Computed values

Formula, Case, Functional, Remark, Result
amorphous Si₄₂C₁₀O₆₄ cell representing H-free SiOC with 9 at.% C, one NH3 molecule, r2SCAN+rVV10, "not checked against measurements; the glass is a bond-switching model; for the intact gas, which may also react with the glass; in some cells a lower path may be missing", "median E_a for permeation (highest transition state on the easiest route through the glass vs. the free gas, n = 5 cells) 0.23 eV; ZPE-corrected permeation barrier (highest point on the lowest-barrier path through the glass, relative to the free gas, median of 5 cells) 0.34 eV; median migration energy E_m of 5 model cells (deepest site to the peak of the lowest-barrier path across the glass) 1.52 eV; E_diff incl. ZPE (top of easiest path through the glass vs. lowest site, median of 5 cells) 1.47 eV"
EtSH adsorbed on amorphous SiO2 with 4.1 Si-CH3 per nm², "coverage 0.69 per nm², intact", r2SCAN+rVV10, "not checked against measurements; one small patch, and a learned potential made the glass", adsorption energy E_ads (negative = exothermic) -0.51 eV
gaseous POF, name: fluorooxophosphorus, ωB97M-V//ωB97X-D3(BJ), -, contribution of phosphorus 3p atomic orbitals to the molecular orbital holding the excess electron in the relaxed anion 68 %; contribution of oxygen 2p atomic orbitals to the molecular orbital holding the excess electron in the relaxed anion 22 %; contribution of fluorine 2p atomic orbitals to the molecular orbital holding the excess electron in the relaxed anion 4 %; excess-electron MO fraction outside the free atoms' occupied AO shells (optimized anion) 6 %; RMS orbital radius of the additional electron in the relaxed negative ion 1.8 angstrom
formation of NH₂* and HCl* from NH₃* and Cl* on the Si-terminated (021) surface of C49-TiSi₂ (lattice constants a < c < b), -, RPBE//rev-vdW-DF2, not checked against measurements, "surface reaction energy ΔE, each adsorbate in its own cell 0.43 eV"
α-alumina, "missing Al atom (v_Al), net spin 2 μB at charge +1 and 3 μB at charge 0, in a metastable form at charge +1", DD-r2SCAN, may be a broken-symmetry spin state; the spin is unsure; such values missed their lab check, "lattice relaxation energy in charge state +1, starting from the relaxed structure of charge state 0 1.56 eV; Huang–Rhys S of the final charge state +1 after a vertical transition at the geometry of charge state 0 23; energy of the effective phonon mode at charge +1, 1D configuration coordinate for the +1/0 transition 61 meV; lattice relaxation energy in charge state 0, starting from the relaxed structure of charge state +1 1.53 eV; Huang–Rhys S of the final charge state 0 after a vertical transition at the geometry of charge state +1 21; energy of the effective phonon mode at charge 0, 1D configuration coordinate for the +1/0 transition 65 meV"
"(110) facet of CoSi₂, Co/Si-terminated, with adsorbed NO", 1.21 nm² cell, rev-vdW-DF2, -, φ (coverage 0.8 nm⁻²) 5.07 eV; mean Bader charge per adsorbate at 0.8 per nm² -0.27 e; φ (coverage 3.3 nm⁻²) 5.02 eV; mean Bader charge per adsorbate at 3.3 per nm² -0.28 e; φ (coverage 4.9 nm⁻²) 5.07 eV; mean Bader charge per adsorbate at 4.9 per nm² -0.52 e
4H-silicon carbide, "interstitial Cl (Clᵢ) diffusion, path: the lowest for long-range travel within one plane, charge -1", r2SCAN meta-GGA, a rival form or path lies close; not checked against measurements, "lowest principal value of the elastic dipole difference, saddle point minus orientation-averaged ground state (positive = expansive) -2.5 eV; ΔP_2 (ΔP_1 ≤ ΔP_2 ≤ ΔP_3), principal values of the saddle-point elastic dipole minus the orientation-averaged ground-state dipole, positive = expansive -1.6 eV; highest principal value of the activation elastic dipole tensor (saddle point minus orientation-averaged ground state, positive for expansion) 9.8 eV"
ALD surface step Ni(CH₂CHCH₂)* + H* → Ni* + CH₃CHCH₂* on the Al/Ni-terminated NiAl(110) slab, -, RPBE//rev-vdW-DF2, "the saddle is only one stage's, and another may be higher; DFT didn't follow the whole path", E_act vs. separately adsorbed reactants 1.28 eV
coincidence interface of Rh(111) with Ta-terminated WC-type TaN(0001), "matched at 16:13 surface cells, rotated by 13.9°, TaN strained by 1.5% and 1.5%", r2SCAN meta-GGA, an idealized interface, lowest formation energy of an interfacial Rh vacancy (against bulk Rh) 1.29 eV; lowest formation energy of an interfacial Rh interstitial (against bulk Rh) 5.15 eV
"a-SiOₓ, x = 1.5, with a single Ru interstitial", Fermi level at mid-gap, r2SCAN+rVV10 on r2SCAN geometries, not checked against measurements; the glass is a bond-switching model, energetically favoured charge state 0.00 e
N₂H₄* → NH₂NH* + H* on Mo(110) precovered with 7.1 NH/nm², 1.12 nm² cell, harmonic transition-state theory on r2SCAN+rVV10//rev-vdW-DF2, "the same calculation in rev-vdW-DF2 missed its lab check on clean surfaces' barriers; the layer rearranges into a lower form than its reference; the layer has a lower arrangement that the search missed; the layer rearranges into a higher form than its reference, and a lower one may exist; the search may have missed a lower arrangement of the layer", log10 of the backward rate constant in site⁻¹ s⁻¹ at 300 °C and unit coverages -2.8
bare Ru(0001) versus amorphous SiO2 with 4.1 OH per nm², "initial uptake of tetrakis(ethylmethylamido)hafnium after the inhibitor butanal (100 Pa; a layer with a one-molecule gap in each cell wherever it stays), precursor at 10 Pa", transition-state theory on optB88-vdW//r2SCAN+rVV10 (no better than guessing on published processes), "r2SCAN+rVV10 missed its lab check on sticking probabilities; first steps on ideal surfaces, not a film's selectivity; one patch of a glass that a learned potential made; the slab has a lower form; this approach missed its lab check on selectivity; uptake on Ru(0001) may be too high; uptake on SiO2 may be too high", orders of magnitude by which uptake on Ru(0001) is faster than on SiO₂ at 150 °C -2.8; orders of magnitude by which uptake on Ru(0001) is faster than on SiO₂ at 250 °C -4.3; orders of magnitude by which uptake on Ru(0001) is faster than on SiO₂ at 350 °C -5.3